## CoAl3O6 (R3), (11-20) surface, no spin
r²SCAN results
remark: may be polar
surface energy: 2.4 J/m²

## rutile IrO2, (210)-oriented surface
r²SCAN+rVV10 results
surface energy: 2.4 J/m²

## YWN2 (Pnma), (112) surface
r²SCAN results
surface energy: 1.8 J/m²

## tetragonal Ruddlesden–Popper La4Ni3O10, (101)-oriented surface
r²SCAN results
surface energy: 1.4 J/m²

## U2Ru2Sn (P4/mbm, No. 127), (201)-oriented surface
r²SCAN results
surface energy: 1.1 J/m²

## Rb2AgIn7 (P-4m2, No. 115), (101)-oriented surface
r²SCAN results
surface energy: 0.5 J/m²

## Ca7NiSc16Se32 (C2/m, No. 12), (021)-oriented surface
r²SCAN results
surface energy: 0.6 J/m²

## Ag2MgSiO4 (I-4, No. 82), (100)-oriented surface
r²SCAN results
surface energy: 1.1 J/m²

## Pt2Au (P-3m1, No. 164), (10-10)-oriented surface
RPBE results
surface energy: 1.1 J/m²

## BaPd3Si (Imma, No. 74), (110)-oriented surface
r²SCAN+rVV10 results
surface energy: 1.3 J/m²

## Heusler Ni2ZrGa (Fm-3m), (311) surface, no spin
PBEsol results
surface energy: 2.1 J/m²

## La3Rh4P4 (Immm, No. 71), (001)-oriented surface
r²SCAN results
surface energy: 1.2 J/m²